DFT results

formula	system	functional	remark	result
bare (111)-oriented rhodium surface	C atom (in C6H14NSi; bonded to H, N and 2 C; one of 2 alike) of reacted SiH3(NiPr2) (split into C6H14NSi (on Rh) and 3 × H (on Rh)), surface coverage 1.01 nm⁻²	RPBE ΔSCF on r2SCAN+rVV10 geometries	its lab check passed, but had no case like this; other products may be lower; the hole is probably overscreened in this small cell; a charge-transfer final state, so the main line may lie higher	core-level C 1s binding energy (from the Fermi level, calibrated to one measured line) 285.88 eV
Si(100)-(2×1), with one OH and one H on each dimer, and every OH on the same side of the row	C atom (in C4H8O; bonded to H, O and C, and to Si of the surface) of reacted butanal (inserted into a surface Si-Si bond), coverage 0.85 per nm²	r2SCAN ΔSCF on r2SCAN+rVV10 geometries	other products may be lower	core-level C 1s binding energy (from the vacuum level of the adsorbate-free surface, calibrated to one measured line) 290.00 eV
clean monoclinic HfO₂(1̄11) slab	C atom (in C4F5; bonded to 2 F and C) of reacted hexafluorobutadiene (split into C4F5 (on Hf and O) and F (on Hf)), surface coverage 0.76 nm⁻²	PBEsol ΔSCF on r2SCAN+rVV10 geometries	its lab check passed, but had no case like this; other products may be lower; less sure, as electrons probably drifted into a level that the hole pulls down	core-level C 1s binding energy (from the vacuum level of the adsorbate-free surface, calibrated to one measured line) 295.47 eV
SiO₂ (amorphous, dried, strained and exposed Si, free OH: 1.4/nm²)	C atom (bonded to 3 H and Si; one of 3 alike) of intact adsorbed SiMe3(OMe), surface coverage 0.69 nm⁻²	r2SCAN ΔSCF on r2SCAN+rVV10 geometries	its lab check passed, but had no case like this; one small patch, and a learned potential made the glass; the surface is metastable, as it has a lower form	core-level C 1s binding energy (from the vacuum level of the adsorbate-free surface, calibrated to one measured line) 290.66 eV
hydroxylated α-Al2O3(0001), with 15.3 bridging OH per nm²	C atom (bonded to H, O and 2 C; C-O 1.41 Å, C-C 1.52 Å) of intact adsorbed Ti(OiPr)4, coverage 0.73 per nm²	PBEsol ΔSCF on r2SCAN+rVV10 geometries	its lab check passed, but had no case like this	core-level C 1s binding energy (from the vacuum level of the adsorbate-free surface, calibrated to one measured line) 291.62 eV
bare (110)-oriented molybdenum surface	C atom (bonded to H, 2 C and Mo, and to Mo of the surface; C-C 1.44 to 1.48 Å, C-Mo 2.40 Å, C-surface Mo 2.55 Å; one of 2 alike) of intact adsorbed Mo(C6H6)2, surface coverage 0.89 nm⁻²	RPBE ΔSCF on r2SCAN+rVV10 geometries	its lab check passed, but had no case like this; partly dissociated, with a bond stretched by over 18%; at best metastable, as a reacted form is lower	core-level C 1s binding energy (from the Fermi level, calibrated to one measured line) 284.46 eV
bare W(110)	C atom (bonded to 2 H and 2 C; C-C 1.52 to 1.53 Å) of intact adsorbed HexSH, coverage 0.88 per nm²	r2SCAN ΔSCF on r2SCAN+rVV10 geometries	its lab check passed, but had no case like this; at best metastable, as a reacted form is lower; the hole is probably overscreened in this small cell; a charge-transfer final state, so the main line may lie higher	core-level C 1s binding energy (from the Fermi level, calibrated to one measured line) 285.51 eV
bare Ru(0001)	C atom (in C2H6N; bonded to 3 H and N; one of 2 alike) of the adsorbed product of the step SiMe3(NMe2) → SiMe3* + NMe2*, coverage 0.99 per nm²	RPBE ΔSCF on r2SCAN+rVV10 geometries	its lab check passed, but had no case like this; the product may have lower forms	core-level C 1s binding energy (from the Fermi level, calibrated to one measured line) 285.08 eV
bare, unpassivated (110) RuAl	C atom (bonded to 2 H and 2 C; C-C 1.48 to 1.52 Å) of intact adsorbed Ru(EtCp)2, surface coverage 1.00 nm⁻²	RPBE ΔSCF on r2SCAN+rVV10 geometries	its lab check passed, but had no case like this; partly dissociated, with a bond stretched by over 18%; at best metastable, as a reacted form is lower	core-level C 1s binding energy (from the Fermi level, calibrated to one measured line) 285.11 eV
(0001) surface of β-Si₃N₄ with NH₂ and NH coverages of 6.0 and 6.0 nm⁻²	C atom (in C2F3O2, which has no bond to the surface; bonded to 3 F and C) of reacted CF3COOH (split into C2F3O2 (with no bond to the surface) and H (on N)), surface coverage 0.67 nm⁻²	PBEsol ΔSCF on r2SCAN+rVV10 geometries	its lab check passed, but had no case like this; other products may be lower	core-level C 1s binding energy (from the vacuum level of the adsorbate-free surface, calibrated to one measured line) 295.81 eV
bare (111)-oriented copper surface	C atom (bonded to 3 H and Al; one of 2 alike) of intact adsorbed AlMe3, surface coverage 1.14 nm⁻²	PBEsol ΔSCF on r2SCAN+rVV10 geometries	its lab check passed, but had no case like this	core-level C 1s binding energy (from the Fermi level, calibrated to one measured line) 282.93 eV
bare (111)-oriented iridium surface	C atom (bonded to H, C and N, and to Ir of the surface; one of 2 alike) of intact adsorbed pyrrole, surface coverage 0.98 nm⁻²	PBEsol ΔSCF on r2SCAN+rVV10 geometries	its lab check passed, but had no case like this	core-level C 1s binding energy (from the Fermi level, calibrated to one measured line) 285.51 eV
bare amorphous InGaZnO4	C atom (in C2H5; bonded to 3 H and C) of reacted GaEt3 (split into C4H10Ga (on O) and C2H5 (on Ga)), coverage 0.86 per nm²	PBEsol ΔSCF on r2SCAN+rVV10 geometries	its lab check passed, but had no case like this; one small patch, and a learned potential made the glass; other products may be lower	core-level C 1s binding energy (from the vacuum level of the adsorbate-free surface, calibrated to one measured line) 290.07 eV
bare (001) surface of C54-TiSi₂	C atom (bonded to H, O and 2 C) of intact adsorbed AlMe2(OiPr), surface coverage 0.64 nm⁻²	r2SCAN ΔSCF on r2SCAN+rVV10 geometries	its lab check passed, but had no case like this; the thin slab distorts; the surface is metastable, as it has a lower form; a bond of the surface opens	core-level C 1s binding energy (from the Fermi level, calibrated to one measured line) 286.96 eV
clean c-TaN(100) with a distorted structure	C atom (in CH3In; bonded to 3 H and In) of reacted InMe3 (split into CH3In (on Ta) and 2 × CH3 (on Ta)), surface coverage 0.65 nm⁻²	PBEsol ΔSCF on r2SCAN+rVV10 geometries	its lab check passed, but had no case like this; the thin slab distorts; the surface is metastable, as it has a lower form; the slab is probably too thin, so it may be 0.4 eV off; other products may be lower; the hole is probably overscreened in this small cell; a charge-transfer final state, so the main line may lie higher	core-level C 1s binding energy (from the Fermi level, calibrated to one measured line) 284.50 eV
gaseous (cyclopentadienyl)tris(dimethylamido)zirconium (ZrCp(NMe2)3)	C atom (bonded to 3 H and N; one of 6 alike), molecule in vacuo	RPBE ΔSCF on r2SCAN+rVV10 geometries	its lab check passed, but lacked some of these elements	core-level C 1s binding energy (from the vacuum level, calibrated to one measured line) 290.71 eV; core-level C 1s binding-energy shift (relative to C bonded to 4 H in gaseous CH4) -0.13 eV
bare, unpassivated (101̄0) AlN	C atom (bonded to 3 H and C; one of 2 alike) of intact adsorbed acetylacetone (enol), surface coverage 1.08 nm⁻²	PBEsol ΔSCF on r2SCAN+rVV10 geometries	its lab check passed, but had no case like this; at best metastable, as a reacted form is lower	core-level C 1s binding energy (from the vacuum level of the adsorbate-free surface, calibrated to one measured line) 290.04 eV